Simulation summary

1. FePt2 in #139: r2SCAN meta-GGA unscreened intraband plasma energy 7.10 eV, minimum unscreened plasma energy over polarizations 5.52 eV, plasmonic quality factor −ε_1/ε_2 at 633 nm 0.50, absorptance averaged over the solar spectrum in the opaque limit 30 %, visible transmittance T_vis at a film thickness of 10 nm 17 %, energy width ΔE of the hyperbolic window 0.00 eV
2. CaMg3Zn3 in #176: r2SCAN meta-GGA unscreened intraband plasma energy 4.34 eV, minimum unscreened plasma energy over polarizations 4.14 eV, position of the lowest plasmon resonance 11.80 eV, plasmonic quality factor −ε_1/ε_2 at 633 nm 1.1, absorptance averaged over the solar spectrum in the opaque limit 23 %, visible transmittance T_vis at a film thickness of 10 nm 20 %
3. AuZn5Ga2 in Cm: r2SCAN meta-GGA unscreened intraband plasma energy 7.08 eV, minimum unscreened plasma energy over polarizations 5.80 eV, position of the lowest plasmon resonance 12.67 eV, plasmonic quality factor −ε_1/ε_2 at 633 nm 0.52, absorptance averaged over the solar spectrum in the opaque limit 24 %, visible transmittance T_vis at a film thickness of 10 nm 14 %
4. PdPt2Sn4 in #166: r2SCAN meta-GGA unscreened intraband plasma energy 6.21 eV, minimum unscreened plasma energy over polarizations 4.41 eV, position of the lowest plasmon resonance 14.64 eV, plasmonic quality factor −ε_1/ε_2 at 633 nm 0.29, absorptance averaged over the solar spectrum in the opaque limit 35 %, visible transmittance T_vis at a film thickness of 10 nm 27 %
5. RbPbBi in #44: r2SCAN+rVV10 unscreened intraband plasma energy 3.97 eV, minimum unscreened plasma energy over polarizations 0.43 eV, position of the lowest plasmon resonance 10.67 eV, plasmonic quality factor −ε_1/ε_2 at 633 nm 1.1, absorptance averaged over the solar spectrum in the opaque limit 32 %, visible transmittance T_vis at a film thickness of 10 nm 34 %
6. MgHfNi2 in #123: r2SCAN meta-GGA unscreened intraband plasma energy 5.82 eV, minimum unscreened plasma energy over polarizations 5.72 eV, position of the lowest plasmon resonance 12.66 eV, plasmonic quality factor −ε_1/ε_2 at 633 nm 0.02, absorptance averaged over the solar spectrum in the opaque limit 41 %, visible transmittance T_vis at a film thickness of 10 nm 38 %
7. Ni2SbAs3 in Pm: r2SCAN meta-GGA unscreened intraband plasma energy 4.18 eV, minimum unscreened plasma energy over polarizations 3.55 eV, position of the lowest plasmon resonance 19.39 eV, absorptance averaged over the solar spectrum in the opaque limit 42 %, visible transmittance T_vis at a film thickness of 10 nm 13 %, energy width ΔE of the hyperbolic window 0.00 eV
8. V8Os in I4/mmm: r2SCAN meta-GGA unscreened intraband plasma energy 5.74 eV, minimum unscreened plasma energy over polarizations 5.06 eV, position of the lowest plasmon resonance 10.99 eV, absorptance averaged over the solar spectrum in the opaque limit 38 %, visible transmittance T_vis at a film thickness of 10 nm 16 %, energy width ΔE of the hyperbolic window 0.00 eV
9. BaNi2Si in #59: r2SCAN meta-GGA unscreened intraband plasma energy 3.63 eV, minimum unscreened plasma energy over polarizations 1.45 eV, position of the lowest plasmon resonance 11.28 eV, plasmonic quality factor −ε_1/ε_2 at 633 nm 0.08, absorptance averaged over the solar spectrum in the opaque limit 46 %, visible transmittance T_vis at a film thickness of 10 nm 32 %
10. Mo2Co3Ga in #194: r2SCAN meta-GGA unscreened intraband plasma energy 3.35 eV, minimum unscreened plasma energy over polarizations 3.03 eV, position of the lowest plasmon resonance 20.56 eV, absorptance averaged over the solar spectrum in the opaque limit 38 %, visible transmittance T_vis at a film thickness of 10 nm 15 %, energy width ΔE of the hyperbolic window 0.00 eV
11. InSn2Se3 in #71: r2SCAN+rVV10 unscreened intraband plasma energy 3.37 eV, minimum unscreened plasma energy over polarizations 3.08 eV, position of the lowest plasmon resonance 15.14 eV, interband absorption onset energy 0.44 eV, absorptance averaged over the solar spectrum in the opaque limit 47 %, visible transmittance T_vis at a film thickness of 10 nm 15 %
12. RuIr6Cu in P4/mmm: r2SCAN meta-GGA unscreened intraband plasma energy 5.82 eV, minimum unscreened plasma energy over polarizations 4.79 eV, plasmonic quality factor −ε_1/ε_2 at 633 nm 0.77, absorptance averaged over the solar spectrum in the opaque limit 22 %, visible transmittance T_vis at a film thickness of 10 nm 9 %, energy width ΔE of the hyperbolic window 0.00 eV
13. HfTiRu2 in #225: r2SCAN meta-GGA unscreened intraband plasma energy 3.30 eV, position of the lowest plasmon resonance 10.45 eV, absorptance averaged over the solar spectrum in the opaque limit 45 %, visible transmittance T_vis at a film thickness of 10 nm 15 %, average interband contribution to Im(ε) in the 800–2500 nm range 24
14. Ca3TlN in #221: r2SCAN meta-GGA unscreened intraband plasma energy 3.78 eV, position of the lowest plasmon resonance 7.45 eV, absorptance averaged over the solar spectrum in the opaque limit 60 %, visible transmittance T_vis at a film thickness of 10 nm 60 %, average interband contribution to Im(ε) in the 800–2500 nm range 9.7
15. CaCuAgIn in #216: r2SCAN meta-GGA unscreened intraband plasma energy 6.40 eV, position of the lowest plasmon resonance 11.25 eV, plasmonic quality factor −ε_1/ε_2 at 633 nm 1.5, absorptance averaged over the solar spectrum in the opaque limit 26 %, visible transmittance T_vis at a film thickness of 10 nm 37 %, average interband contribution to Im(ε) in the 800–2500 nm range 26
16. Hf3AgC in #63: r2SCAN meta-GGA unscreened intraband plasma energy 3.04 eV, minimum unscreened plasma energy over polarizations 2.40 eV, position of the lowest plasmon resonance 16.06 eV, plasmonic quality factor −ε_1/ε_2 at 633 nm 0.14, absorptance averaged over the solar spectrum in the opaque limit 47 %, visible transmittance T_vis at a film thickness of 10 nm 32 %
17. BaGa2Sn3 in #191: r2SCAN meta-GGA unscreened intraband plasma energy 6.25 eV, minimum unscreened plasma energy over polarizations 4.83 eV, position of the lowest plasmon resonance 11.57 eV, plasmonic quality factor −ε_1/ε_2 at 633 nm 1.1, absorptance averaged over the solar spectrum in the opaque limit 21 %, visible transmittance T_vis at a film thickness of 10 nm 20 %
18. La2MgIn5 in #139: r2SCAN meta-GGA unscreened intraband plasma energy 4.68 eV, minimum unscreened plasma energy over polarizations 4.56 eV, position of the lowest plasmon resonance 11.77 eV, plasmonic quality factor −ε_1/ε_2 at 633 nm 0.83, absorptance averaged over the solar spectrum in the opaque limit 31 %, visible transmittance T_vis at a film thickness of 10 nm 23 %
19. La2Pd4In3 in #64: r2SCAN meta-GGA unscreened intraband plasma energy 2.93 eV, minimum unscreened plasma energy over polarizations 2.66 eV, position of the lowest plasmon resonance 11.88 eV, plasmonic quality factor −ε_1/ε_2 at 633 nm 0.30, absorptance averaged over the solar spectrum in the opaque limit 41 %, visible transmittance T_vis at a film thickness of 10 nm 32 %
20. SrCu2GaAl2 in #63: r2SCAN meta-GGA unscreened intraband plasma energy 3.19 eV, minimum unscreened plasma energy over polarizations 1.74 eV, position of the lowest plasmon resonance 13.29 eV, absorptance averaged over the solar spectrum in the opaque limit 42 %, visible transmittance T_vis at a film thickness of 10 nm 16 %, energy width ΔE of the hyperbolic window 0.10 eV
21. La2Pd4Ga3Al in #115: r2SCAN meta-GGA unscreened intraband plasma energy 4.40 eV, minimum unscreened plasma energy over polarizations 3.05 eV, position of the lowest plasmon resonance 12.55 eV, plasmonic quality factor −ε_1/ε_2 at 633 nm 0.53, absorptance averaged over the solar spectrum in the opaque limit 35 %, visible transmittance T_vis at a film thickness of 10 nm 36 %
22. Mg3Pd2AuIn3 in #189: r2SCAN meta-GGA unscreened intraband plasma energy 5.24 eV, minimum unscreened plasma energy over polarizations 5.18 eV, position of the lowest plasmon resonance 11.26 eV, plasmonic quality factor −ε_1/ε_2 at 633 nm 0.62, absorptance averaged over the solar spectrum in the opaque limit 31 %, visible transmittance T_vis at a film thickness of 10 nm 23 %
23. Sc6NiSe2 in #189: r2SCAN meta-GGA unscreened intraband plasma energy 2.22 eV, minimum unscreened plasma energy over polarizations 1.39 eV, position of the lowest plasmon resonance 10.03 eV, plasmonic quality factor −ε_1/ε_2 at 633 nm 0.07, absorptance averaged over the solar spectrum in the opaque limit 48 %, visible transmittance T_vis at a film thickness of 10 nm 34 %
24. LaRu2GeAs in I4mm: r2SCAN meta-GGA unscreened intraband plasma energy 3.91 eV, minimum unscreened plasma energy over polarizations 3.07 eV, position of the lowest plasmon resonance 15.55 eV, absorptance averaged over the solar spectrum in the opaque limit 52 %, visible transmittance T_vis at a film thickness of 10 nm 27 %, energy width ΔE of the hyperbolic window 0.00 eV
25. Y3PdPt2InSn2 in #38: r2SCAN meta-GGA unscreened intraband plasma energy 3.66 eV, minimum unscreened plasma energy over polarizations 2.51 eV, position of the lowest plasmon resonance 13.87 eV, absorptance averaged over the solar spectrum in the opaque limit 47 %, visible transmittance T_vis at a film thickness of 10 nm 25 %, energy width ΔE of the hyperbolic window 0.08 eV
26. La5AuAl19 in #107: r2SCAN meta-GGA unscreened intraband plasma energy 3.14 eV, minimum unscreened plasma energy over polarizations 2.61 eV, position of the lowest plasmon resonance 13.40 eV, plasmonic quality factor −ε_1/ε_2 at 633 nm 0.12, absorptance averaged over the solar spectrum in the opaque limit 36 %, visible transmittance T_vis at a film thickness of 10 nm 18 %
27. EuMn2O5 in #55: r2SCAN+U unscreened intraband plasma energy 0.23 eV, absorptance averaged over the solar spectrum in the opaque limit 79 %, visible transmittance T_vis at a film thickness of 10 nm 69 %, energy width ΔE of the hyperbolic window 0.00 eV, average interband contribution to Im(ε) in the 800–2500 nm range 1.7
28. Y6N3SeS2 in C2/m: r2SCAN meta-GGA unscreened intraband plasma energy 4.03 eV, minimum unscreened plasma energy over polarizations 3.35 eV, position of the lowest plasmon resonance 2.26 eV, above-plasmon transparency window width 0.00 eV, plasmonic quality factor −ε_1/ε_2 at 633 nm 0.43, absorptance averaged over the solar spectrum in the opaque limit 56 %
29. CaIrZnGe in #160: r2SCAN meta-GGA unscreened intraband plasma energy 4.79 eV, minimum unscreened plasma energy over polarizations 1.59 eV, position of the lowest plasmon resonance 14.93 eV, plasmonic quality factor −ε_1/ε_2 at 633 nm 0.62, absorptance averaged over the solar spectrum in the opaque limit 41 %, visible transmittance T_vis at a film thickness of 10 nm 40 %
30. NbAs in #62: r2SCAN meta-GGA unscreened intraband plasma energy 2.91 eV, minimum unscreened plasma energy over polarizations 2.49 eV, position of the lowest plasmon resonance 20.92 eV, absorptance averaged over the solar spectrum in the opaque limit 49 %, visible transmittance T_vis at a film thickness of 10 nm 24 %, energy width ΔE of the hyperbolic window 0.00 eV
31. Mg4Pd3Zn in #123: r2SCAN meta-GGA unscreened intraband plasma energy 6.58 eV, minimum unscreened plasma energy over polarizations 5.96 eV, position of the lowest plasmon resonance 7.94 eV, plasmonic quality factor −ε_1/ε_2 at 633 nm 1.2, absorptance averaged over the solar spectrum in the opaque limit 22 %, visible transmittance T_vis at a film thickness of 10 nm 29 %
32. Ti2FeAu in P4/mmm: r2SCAN meta-GGA unscreened intraband plasma energy 4.50 eV, minimum unscreened plasma energy over polarizations 2.58 eV, position of the lowest plasmon resonance 13.63 eV, absorptance averaged over the solar spectrum in the opaque limit 42 %, visible transmittance T_vis at a film thickness of 10 nm 27 %, energy width ΔE of the hyperbolic window 0.00 eV